compound & case & method & remark & result \\
\hline
clean C54-TiSi$_2$(001) & C atom (bonded to 3 H and N; one of 4 alike) of intact adsorbed SiMe2(NMe2)2, surface coverage 0.64 nm⁻² & r2SCAN+rVV10 & the thin slab distorts; the surface is metastable, as it has a lower form & d$_{min}$(C–H) 1.09 angstrom; length of the longest carbon–hydrogen bond 1.10 angstrom; length of the C–N bond 1.49 angstrom; height above the topmost non-hydrogen atom of the adsorbate-free surface 2.9 angstrom \\
bare Mo(110) & C atom (bonded to 3 H and C, and to Mo of the surface) of intact adsorbed acetylacetone (enol), coverage 0.89 per nm² & r2SCAN+rVV10 & - & d$_{min}$(C–H) 1.09 angstrom; length of the longest carbon–hydrogen bond 1.15 angstrom; length of the C–C bond 1.50 angstrom; C–Mo bond length to the surface 2.55 angstrom; height above the topmost non-hydrogen atom of the adsorbate-free surface 2.6 angstrom \\
hydroxylated ($\bar{1}$11) surface of monoclinic ZrO$_2$ with 4.5 bridging OH groups per nm² & C atom (in C2H7NOZr; bonded to 3 H and N; one of 2 alike) of the adsorbed product of the step (O)2Zr(NMe2)2* + H2O → (O)2Zr(NMe2)(OH)* + HNMe2 (earlier: Zr(NMe2)4 binds at O-H and loses NMe2 as HNMe2, then the grafted group loses NMe2 as HNMe2 to another O-H), surface coverage 0.75 nm⁻² & r2SCAN+rVV10 & the product may have lower forms & d$_{min}$(C–H) 1.09 angstrom; length of the longest carbon–hydrogen bond 1.10 angstrom; length of the C–N bond 1.47 angstrom; height above the topmost non-hydrogen atom of the adsorbate-free surface 1.8 angstrom \\
clean (110)-oriented RuAl surface & C atom (bonded to 2 H and 2 C) of intact adsorbed (2,4-dimethylpentadienyl)(ethylcyclopentadienyl)ruthenium, surface coverage 1.00 nm⁻² & r2SCAN+rVV10 & partly dissociated, with a bond stretched by over 18% & d$_{min}$(C–H) 1.09 angstrom; length of the longest carbon–hydrogen bond 1.12 angstrom; length of the shortest carbon–carbon bond 1.49 angstrom; d$_{max}$(C–C) 1.53 angstrom; height above the topmost non-hydrogen atom of the adsorbate-free surface 3.0 angstrom \\
clean (10$\bar{1}$0)-oriented GaN surface & C atom (bonded to 3 H and C) of intact adsorbed acetic acid, surface coverage 1.01 nm⁻² & r2SCAN+rVV10 & at best metastable, as a reacted form is lower & d$_{min}$(C–H) 1.09 angstrom; length of the longest carbon–hydrogen bond 1.10 angstrom; length of the C–C bond 1.52 angstrom; height above the topmost non-hydrogen atom of the adsorbate-free surface 2.3 angstrom \\
amorphous HfO2 with 6.7 OH per nm² & C atom (bonded to 3 H and C; one of 2 alike) of intact adsorbed acetylacetone (enol), coverage 0.84 per nm² & r2SCAN+rVV10 & one small patch, and a learned potential made the glass & d$_{min}$(C–H) 1.09 angstrom; length of the longest carbon–hydrogen bond 1.10 angstrom; length of the C–C bond 1.49 angstrom; height above the topmost non-hydrogen atom of the adsorbate-free surface -0.4 angstrom \\
pristine Ru(0001) & C atom (bonded to 3 H and Si; one of 3 alike) of intact adsorbed SiMe3Cl, surface coverage 0.99 nm⁻² & r2SCAN+rVV10 & at best metastable, as a reacted form is lower & d$_{min}$(C–H) 1.09 angstrom; length of the longest carbon–hydrogen bond 1.10 angstrom; length of the C–Si bond 1.85 angstrom; height above the topmost non-hydrogen atom of the adsorbate-free surface 3.5 angstrom \\
amorphous Si3N4 with 4.3 NH2 and 4.3 NH per nm² & C atom (in C2H4; bonded to 2 H and C, and to Si of the surface) of reacted C2H4 (inserted into a surface Si-N bond), coverage 0.86 per nm² & r2SCAN+rVV10 & one small patch, and a learned potential made the glass; the surface is metastable, as it has a lower form; other products may be lower & d$_{min}$(C–H) 1.09 angstrom; length of the longest carbon–hydrogen bond 1.10 angstrom; length of the C–C bond 1.52 angstrom; C–Si bond length to the surface 1.85 angstrom; height above the topmost non-hydrogen atom of the adsorbate-free surface -0.2 angstrom \\
α-cristobalite SiO2(101) with 4.9 single silanols per nm² & C atom (in C8H13HfO; bonded to 3 H and Hf) of the adsorbed product of the step O-H* + Hf(MeCp)2Me(OMe) → O-Hf(MeCp)Me(OMe)* + MeCpH, coverage 0.61 per nm² & r2SCAN+rVV10 & the product may have lower forms & d$_{min}$(C–H) 1.09 angstrom; length of the longest carbon–hydrogen bond 1.10 angstrom; length of the C–Hf bond 2.21 angstrom; height above the topmost non-hydrogen atom of the adsorbate-free surface 2.3 angstrom \\
bare Cu(100) & C atom (in C3H9Si; bonded to 3 H and Si; one of 3 alike) of the adsorbed product of the step SiMe3(NMe2) → SiMe3* + NMe2*, coverage 0.99 per nm² & r2SCAN+rVV10 & the product may have lower forms & d$_{min}$(C–H) 1.09 angstrom; length of the longest carbon–hydrogen bond 1.10 angstrom; length of the C–Si bond 1.90 angstrom; height above the topmost non-hydrogen atom of the adsorbate-free surface 3.0 angstrom \\
Si(100)-(2×1):H,OH with one of each on every dimer and all OH along the same edge of the row & C atom (bonded to 2 H, C and Ga; one of 3 alike) of intact adsorbed GaEt3, surface coverage 0.85 nm⁻² & r2SCAN+rVV10 & - & d$_{min}$(C–H) 1.09 angstrom; length of the longest carbon–hydrogen bond 1.10 angstrom; length of the C–C bond 1.53 angstrom; length of the C–Ga bond 1.99 angstrom; height above the topmost non-hydrogen atom of the adsorbate-free surface 1.1 angstrom \\
α-Al$_2$O$_3$ (0001) (hydroxylated, bridging OH: 15.3 nm⁻²) & C atom (in C6H16HfN2; bonded to 2 H, N and C; C-N 1.45 Å, C-C 1.53 Å) of the adsorbed product of the step O-H* + O-Hf(NEtMe)3* → (O)2Hf(NEtMe)2* + HNEtMe (earlier: Hf(NEtMe)4 binds at O-H and loses NEtMe as HNEtMe), surface coverage 0.73 nm⁻² & r2SCAN+rVV10 & the product may have lower forms & d$_{min}$(C–H) 1.10 angstrom; length of the longest carbon–hydrogen bond 1.11 angstrom; height above the topmost non-hydrogen atom of the adsorbate-free surface 3.4 angstrom \\
bare hexagonal La2O3(0001) & C atom (in C3H9Si; bonded to 3 H and Si; one of 2 alike) of the adsorbed product of the step SiMe3(NMe2) → SiMe3* + NMe2*, coverage 0.83 per nm² & r2SCAN+rVV10 & the product may have lower forms & d$_{min}$(C–H) 1.09 angstrom; length of the longest carbon–hydrogen bond 1.10 angstrom; length of the C–Si bond 1.86 angstrom; height above the topmost non-hydrogen atom of the adsorbate-free surface 3.1 angstrom \\
(10$\bar{1}$0) surface of AlN with one NH$_2$ group bound to each outermost aluminum atom and one hydrogen atom to each outermost nitrogen atom & C atom (in C9H24HfN3; bonded to 3 H and N; one of 3 alike) of the adsorbed product of the step N-H* + Hf(NEtMe)4 → N-Hf(NEtMe)3* + HNEtMe, surface coverage 1.08 nm⁻² & r2SCAN+rVV10 & the product may have lower forms & d$_{min}$(C–H) 1.09 angstrom; length of the longest carbon–hydrogen bond 1.10 angstrom; length of the C–N bond 1.45 angstrom; height above the topmost non-hydrogen atom of the adsorbate-free surface 4.2 angstrom \\
bare, distorted (100) surface of cubic TaN & C atom (in C3H10NSi; bonded to 3 H and Si, and to Ta of the surface) of reacted SiMe3(NHSiMe3) (split into C3H10NSi (on Ta) and C3H9Si (on Ta)), surface coverage 0.65 nm⁻² & r2SCAN+rVV10 & the thin slab distorts; the surface is metastable, as it has a lower form; other products may be lower & d$_{min}$(C–H) 1.09 angstrom; length of the longest carbon–hydrogen bond 1.10 angstrom; length of the C–Si bond 1.89 angstrom; C–Ta bond length to the surface 2.86 angstrom; height above the topmost non-hydrogen atom of the adsorbate-free surface 2.2 angstrom \\
bare W(110) & C atom (in C3H9Si; bonded to 3 H and Si) of the adsorbed product of the step SiMe3(NMe2) → SiMe3* + NMe2*, coverage 0.88 per nm² & r2SCAN+rVV10 & the product may have lower forms & d$_{min}$(C–H) 1.09 angstrom; length of the longest carbon–hydrogen bond 1.10 angstrom; length of the C–Si bond 1.90 angstrom; height above the topmost non-hydrogen atom of the adsorbate-free surface 3.4 angstrom \\
pristine Co(0001) & C atom (in C2H6Si; bonded to 3 H and Si; one of 2 alike) of the adsorbed product of the step SiMe3* → SiMe2* + Me* (earlier: SiMe3(NMe2) dissociates at its bond to NMe2), surface coverage 1.19 nm⁻² & r2SCAN+rVV10 & the product may have lower forms & d$_{min}$(C–H) 1.09 angstrom; length of the longest carbon–hydrogen bond 1.10 angstrom; length of the C–Si bond 1.89 angstrom; height above the topmost non-hydrogen atom of the adsorbate-free surface 3.2 angstrom \\